DFT results

We ran HSE06-D3(BJ)//r2SCAN+rVV10 on the reaction Al(OCH3)2* + CH3OH(g) → Al(OCH3)3* + H* (on O) at a top Al atom (originally bonded to 3 O) on bare a-Al2O3 (A = 1.11 nm² per surface cell) (remark: not checked against measurements; one patch of a glass that a learned potential made) and found that its ligand-uptake reaction energy is -0.86 eV.
When the reaction HfH* + Cl* + H2(g) → HfH2* + HCl(g) at a top Hf atom (originally bonded to 4 O and 3 Cl) on Cl-covered monoclinic HfO2(-111), 9.2 Cl atoms/nm² (A = 1.31 nm² per surface cell) is calculated with ωB97M-V//r2SCAN+rVV10 (remark: not checked against measurements; includes the strain of a crowded layer; may include a rearrangement of the surface), the ligand-uptake reaction energy is 1.35 eV.
When the reaction Ga(hfac)* + F* + Hhfac(g) → Ga(hfac)2* + HF(g) at a top Ga atom (originally bonded to 5 F) on GaF3(01-12) at its fivefold site (2.01 nm² cell) is calculated with RPBE//r2SCAN+rVV10 (remark: not checked against measurements; a state may be metastable), the ligand-uptake reaction energy is 2.25 eV.
We ran rev-vdW-DF2//r2SCAN+rVV10 on the reaction Hf(HCOO)2* + HCOOH(g) → Hf(HCOO)3* + H* (on O) at a top Hf atom (originally bonded to 6 O) on bare monoclinic HfO2(-111) (1.31 nm² cell) (remark: not checked against measurements; a state may be metastable) and found that its ligand-uptake reaction energy is -1.57 eV.
We ran rev-vdW-DF2//r2SCAN+rVV10 on the reaction Al(NMe2)2* + F* + HNMe2(g) → Al(NMe2)3* + HF(g) at a top Al atom (originally bonded to 5 F) on a-AlF3 (A = 1.39 nm² per surface cell) (remark: not checked against measurements; one site of one small amorphous model) and found that its ligand-uptake reaction energy is 1.35 eV.
When the reaction Zn* + F* + Hdmae(g) → Zn(dmae)* + HF(g) (dmae = 2-dimethylaminoethoxide) at a top Zn atom (originally bonded to 4 F and 1 O) on fluorinated hexagonal wurtzite (P6_3mc) ZnO(10-10) with 11.9 F/nm² (A = 1.34 nm² per surface cell) is calculated with HSE06-D3(BJ)//r2SCAN+rVV10 (remark: not checked against measurements; the surface is metastable, as it has a lower form), the ligand-uptake reaction energy is -1.03 eV.
When the reaction Hf* + F* + HCl(g) → HfCl* + HF(g) at the added Hf atom (originally bonded to 6 F) on HfF4(100) with one added HfF4 unit (A = 1.52 nm² per surface cell) is calculated with RPBE//r2SCAN+rVV10 (remark: not checked against measurements), the ligand-uptake reaction energy is 0.33 eV.
We ran ωB97M-V//r2SCAN+rVV10 on the reaction In* + Htfac(g) → In(tfac)* + H* (on O) (tfac = trifluoroacetylacetonate) at a top In atom (originally bonded to 5 O) on clean (111) surface of bixbyite In2O3 (A = 1.78 nm² per surface cell) (remark: not checked against measurements; a state may be metastable) and found that its ligand-uptake reaction energy is -2.38 eV.
We ran HSE06-D3(BJ)//r2SCAN+rVV10 on the reaction Ti(hfac)2* + Hhfac(g) → Ti(hfac)3* + H* (on O) at a top Ti atom (originally bonded to 5 O) on bare r-TiO2(110) (r = rutile) (A = 1.15 nm² per surface cell) (remark: not checked against measurements; a state may be metastable; crowded by its periodic images; sensitive to the slab's thickness) and found that its ligand-uptake reaction energy is -0.34 eV.
We ran r2SCAN+rVV10 on the reaction Ga* + HCOOH(g) → Ga(HCOO)* + H* (on O) at a top Ga atom (originally bonded to 3 O) on adsorbate-free β-Ga2O3(010) (A = 1.37 nm² per surface cell) (remark: not checked against measurements; the surface is metastable, as it has a lower form) and found that its ligand-uptake reaction energy is -3.54 eV.
We ran ωB97M-V//r2SCAN+rVV10 on the reaction Zr(CH3)2* + F* + Al(CH3)3(g) → Zr(CH3)3* + AlF(CH3)2(g) at the added Zr atom (originally bonded to 6 F) on β-ZrF4(100) with one added ZrF4 unit (1.54 nm² cell) (remark: not checked against measurements) and found that its ligand-uptake reaction energy is 0.76 eV.
We ran r2SCAN+rVV10 on the reaction Ni* + NMe3(g) → Ni(NMe3)* at a top Ni atom (originally bonded to 5 Cl) on (10-14) NiCl2 surface (A = 1.44 nm² per surface cell) (remark: not checked against measurements) and found that its ligand-uptake reaction energy is -1.29 eV.
When the reaction In* + F* + C2H6(g) → In(C2H5)* + HF(g) at a top In atom (originally bonded to 6 F) on (01-12) InF3 surface (A = 1.17 nm² per surface cell) is calculated with ωB97M-V//r2SCAN+rVV10 (remark: not checked against measurements; a state may be metastable), the ligand-uptake reaction energy is 1.49 eV.
We ran ωB97M-V//r2SCAN+rVV10 on the reaction YCl2* + F* + SiCl4(g) → YCl3* + SiFCl3(g) at a top Y atom (originally bonded to 8 F) on YF3(010) (1.66 nm² cell) (remark: not checked against measurements) and found that its ligand-uptake reaction energy is -0.42 eV.